First-principles data

ωB97M-V//ωB97X-D3(BJ) run on gas-phase dissociative electron attachment e⁻ + SiH2(SMe2) → SiH(SMe2) + H⁻ (remark: not checked against measurements) finished: reaction threshold energy from thermochemistry at 0 K = 2.54 eV
r2SCAN-D4//ωB97X-D3(BJ) run on gas-phase electron–MgCl(NCO) collision process yielding the Mg(NCO)⁺ fragment ion, a neutral Cl atom and 2 free electrons (remark: not checked against measurements) finished: reaction threshold energy from thermochemistry at 0 K = 12.53 eV
CCSD(T)//ωB97X-D3(BJ) run on gas-phase dissociative ionization e⁻ + AlCl2(NEtMe) → AlCl(NEtMe) + Cl⁺ + 2 e⁻ (remark: not checked against measurements) finished: reaction threshold energy from thermochemistry at 0 K = 18.02 eV
ωB97M-V//ωB97X-D3(BJ) run on gas-phase dissociative electron attachment e⁻ + Zr(NHMe)(OMe)3 → Zr(OMe)3⁻ + NHMe (remark: not checked against measurements) finished: reaction threshold energy from thermochemistry at 0 K = 3.61 eV